Simulation summary

TaNi4P2 [P42/mnm, #136] by PBEsol => density of states N(E) averaged over approximately EF ± 0.4 eV 0.644 states/eV per atom
Mo3VS6Se2 [Imm2, #44] by rVV10 (remark: doubtful) => density of states N(E) averaged over approximately EF ± 0.4 eV 0.345 states/eV per atom
PdAl [P213], Zn substituting for Pd, 1 in 16 by HISS => density of states N(E) averaged over approximately EF ± 0.4 eV 0.122 states/eV per atom
Sr3Ni4Cu4 [I-42m, #121], Ca_Sr center, 1 out of 9 by r2SCAN+rVV10 (remark: doubtful: the average over energy may be far from the value at the Fermi level itself, and can even change the other way) => density of states N(E) averaged over approximately EF ± 0.4 eV 0.714 states/eV per atom
HfSnS3Te [P3m1, #156], P_S center (site 1 of 3), 1 out of 12 by HSE03 => density of states N(E) averaged over approximately EF ± 0.4 eV 0.217 states/eV per atom
Sc6ZrS8 [Fm-3m, #225], neutral S_i center, cell size N_atoms = 30 by MS0 => density of states N(E) averaged over approximately EF ± 0.4 eV 0.414 states/eV per atom
MgLaCoAl2 [P4/mmm, #123], Pt_Co center, 1 out of 8 by HSE06 => density of states N(E) averaged over approximately EF ± 0.4 eV 0.301 states/eV per atom
Ni8ZnSi2 [Immm, #71] by LDA => density of states N(E) averaged over approximately EF ± 0.4 eV 0.831 states/eV per atom
Ba3Mg2In7 [R-3m, #166] by SOGGA => density of states N(E) averaged over approximately EF ± 0.4 eV 0.481 states/eV per atom
Ti2ZnAl [P4/mmm, #123], neutral Al_Zn center, cell size N_atoms = 32 by HSE06 => density of states N(E) averaged over approximately EF ± 0.4 eV 0.675 states/eV per atom
ZrTiVN4 [Cmc21, #36] by r2SCAN => density of states N(E) averaged over approximately EF ± 0.4 eV 0.294 states/eV per atom
Sc3Ti2TaN6 [C2/m], W substituting for Ti, 1 in 6 by PBEsol => density of states N(E) averaged over approximately EF ± 0.4 eV 0.325 states/eV per atom
La4IrPdTe2 [P2/m, #10], neutral Vac_Te center (site 1 of 2), cell size N_atoms = 32 by PBEsol => density of states N(E) averaged over approximately EF ± 0.4 eV 0.652 states/eV per atom
tetragonal Pt3Al [P4/mbm, #127], Sn_Pt center (site 3 of 3), 1 out of 24 by PBEsol => density of states N(E) averaged over approximately EF ± 0.4 eV 0.413 states/eV per atom
1T-HfTe2 [P-3m1, #164], Zn_Hf center, 1 out of 9 by LDA => density of states N(E) averaged over approximately EF ± 0.4 eV 0.330 states/eV per atom
BaCoGa4 [Pmma, #51], neutral Ga_Co center, cell size N_atoms = 24 by HSE06 => density of states N(E) averaged over approximately EF ± 0.4 eV 0.273 states/eV per atom
Ca2Pt6Si3 [P31m, #157] by BEEF-vdW => density of states N(E) averaged over approximately EF ± 0.4 eV 0.400 states/eV per atom
Ba2Pd4Zn3Ga [P-4m2, #115] by r2SCAN+SOC => density of states N(E) averaged over approximately EF ± 0.4 eV 0.423 states/eV per atom
MnFe2Si [Fm-3m], Pd substituting for Si, 1 in 8 by r2SCAN => density of states N(E) averaged over approximately EF ± 0.4 eV 0.938 states/eV per atom, degree of spin polarisation around EF -28.30 %, total magnetic moment per cell 51.68 μB, largest local spin magnetic moment μ_spin 2.642 μB
Ca9In3N2 [P-3m1, #164], neutral Vac_N center, cell size N_atoms = 28 by HSE06 => density of states N(E) averaged over approximately EF ± 0.4 eV 0.696 states/eV per atom
Al4N2PAs [P3m1, #156], C_As center, 1 out of 4 by rev-vdW-DF2 => density of states N(E) averaged over approximately EF ± 0.4 eV 0.097 states/eV per atom
Hf3V2Se10 [P-1, #2], S_Se center (site 4 of 5), 1 out of 20 by r2SCAN+rVV10 (remark: doubtful: the cells may differ in a second way, such as a distortion that only some of them made, so their differences needn't come from the stated change) => density of states N(E) averaged over approximately EF ± 0.4 eV 0.378 states/eV per atom, degree of spin polarisation around EF 61.77 %, total magnetic moment per cell 4.604 μB, largest local spin magnetic moment μ_spin 1.539 μB
BaSn2Ge2 [I4/mmm, #139], neutral C_i center, cell size N_atoms = 25 by HSE06 (remark: doubtful) => density of states N(E) averaged over approximately EF ± 0.4 eV 0.319 states/eV per atom
Y3Zr3TaN8 [R-3m, #166], neutral Vac_Zr center, cell size N_atoms = 30 by r2SCAN => density of states N(E) averaged over approximately EF ± 0.4 eV 0.096 states/eV per atom
La4GaSb [C2/c, #15] by rev-vdW-DF2 => density of states N(E) averaged over approximately EF ± 0.4 eV 1.154 states/eV per atom
Nb2Pt3 [C2/m, #12] by HSE06 => density of states N(E) averaged over approximately EF ± 0.4 eV 0.475 states/eV per atom
Sr2Ga6Al7Si [Immm, #71], dopants on nearby sites by HSE12s => density of states N(E) averaged over approximately EF ± 0.4 eV 0.254 states/eV per atom
La8GeSe4S3 [R-3m, #166], neutral Vac_La center (next to 3 S and 3 Se), cell size N_atoms = 32 by HSE06 => density of states N(E) averaged over approximately EF ± 0.4 eV 0.379 states/eV per atom
SrNi4In2 [I4/mcm, #140], Sn_In center, 1 out of 8 by HSE06 => density of states N(E) averaged over approximately EF ± 0.4 eV 0.538 states/eV per atom
Fe6InGaB [P-6, #174] by HSE06 => density of states N(E) averaged over approximately EF ± 0.4 eV 0.257 states/eV per atom, degree of spin polarisation around EF -10.54 %, largest local spin magnetic moment μ_spin 3.053 μB, formation energy referenced to the P-62m phases of Fe6Ga2B and Fe6In2B 18.50 meV per atom
Zr2Ir3PtSi4 [P-4m2, #115] by mBEEF => density of states N(E) averaged over approximately EF ± 0.4 eV 0.377 states/eV per atom
ScFe4Al8 [I4/mmm, #139], neutral Vac_Al center (14-fold site), cell size N_atoms = 26 by r2SCAN+rVV10 => density of states N(E) averaged over approximately EF ± 0.4 eV 0.513 states/eV per atom, degree of spin polarisation around EF -37.54 %, total magnetic moment per cell 14.03 μB, largest local spin magnetic moment μ_spin 2.108 μB